Computed values

When Na2MgSiTe4 in I-42m (on the lattice of Na2MgSiSe4) is calculated with GGA-PBEsol, the lowest optical phonon frequency at Γ (imaginary shown as negative) is 63.06 1/cm.
When Ba3Ag2Cd2As4 in P-3m1 is calculated with MACE-MPA-0 (machine-learned potential), the lowest optical phonon frequency at Γ (imaginary shown as negative) is 33.75 1/cm.
When SiGeS4 in I41/a is calculated with HSE06+D3(BJ), the lowest optical phonon frequency at Γ (imaginary shown as negative) is 46.83 1/cm.
When monoclinic Cs2K2Cd4AsP3 in Cm, monoclinic (pressurized to 0.5 GPa) is calculated with r2SCAN meta-GGA, the lowest optical phonon frequency at Γ (imaginary shown as negative) is 44.16 1/cm.
We ran PET-MAD-S 1.6+D3(BJ) (machine-learned potential) on β-mercury sulfide in F-43m, cubic (+1% strain along the [001] axis, no transverse cell relaxation) and found that its lowest optical phonon frequency at Γ (imaginary shown as negative) is 151.8 1/cm.
When rhombohedral Pd2CuSn4 in R-3m, rhombohedral (biaxially strained by -1.6% in the (10-10) plane) is calculated with MACE-MPA-0 (machine-learned potential), the lowest optical phonon frequency at Γ (imaginary shown as negative) is 46.48 1/cm.
We ran r2SCAN+D3(BJ) on rhombohedral Cd2Sc3InO8 in R-3m, rhombohedral (-3.6% biaxial strain in (0001), no Poisson relaxation) and found that its lowest optical phonon frequency at Γ (imaginary shown as negative) is 86.66 1/cm, its mean clamped-ion dielectric constant is 4.162, its polarization-averaged long-wavelength refractive index is 2.040 and its birefringence Δn (n_e − n_o) is 0.039.
We ran DFT-LDA on tetragonal MgCd2HgTe4 in P-42m, tetragonal and found that its lowest optical phonon frequency at Γ (imaginary shown as negative) is 25.39 1/cm.
We ran GGA-PBEsol on tetragonal zinc silicate in I-42m, tetragonal (pressurized to 6 GPa) and found that its lowest optical phonon frequency at Γ (imaginary shown as negative) is 143.0 1/cm, its average lattice thermal conductivity at 300 K is 14.36 W/(m·K), its phonon thermal conductivity perpendicular to the c-axis at 300 K is 11.97 W/(m·K), its lattice thermal conductivity in the c direction at 300 K is 19.14 W/(m·K) and its average lattice thermal conductivity of the isotopically pure crystal at 300 K is 14.90 W/(m·K).
We ran r2SCAN meta-GGA on AgNa2BiBr6 in R3 and found that its lowest optical phonon frequency at Γ (imaginary shown as negative) is 40.43 1/cm, its mean clamped-ion dielectric constant is 4.138, its polarization-averaged long-wavelength refractive index is 2.034 and its birefringence Δn (n_e − n_o) is 0.038.
When trigonal BaCd2O3 in P-3m1, trigonal is calculated with PET-OMAD-S (machine-learned potential), the lowest optical phonon frequency at Γ (imaginary shown as negative) is 64.60 1/cm.
We ran MACE-MPA-0 (machine-learned potential) on cubic TiMnRhGe in F-43m, cubic (+1.6% biaxial strain in (001), no Poisson relaxation) and found that its lowest optical phonon frequency at Γ (imaginary shown as negative) is 169.2 1/cm.
We ran r2SCAN meta-GGA on orthorhombic BaScAgS2Se in Cmcm, orthorhombic (pressurized to 2 GPa) and found that its lowest optical phonon frequency at Γ (imaginary shown as negative) is 46.28 1/cm, its mean clamped-ion dielectric constant is 6.957 and its polarization-averaged long-wavelength refractive index is 2.638.
When tetragonal Ru4GeSi in P4/mmm, tetragonal is calculated with MACE-MPA-0 (machine-learned potential), the lowest optical phonon frequency at Γ (imaginary shown as negative) is 46.54 1/cm.
When orthorhombic VNiIrPt in Pmmm, orthorhombic is calculated with HSE06 hybrid DFT (remark: doubtful), the lowest optical phonon frequency at Γ (imaginary shown as negative) is 117.0 1/cm.
We ran GGA-PBEsol on orthorhombic Mo2RuCu in Cmmm, orthorhombic and found that its lowest optical phonon frequency at Γ (imaginary shown as negative) is 69.61 1/cm, its λ_e-ph is 0.544 and its electronic mean free path at T = 300 K is 5.797 nm.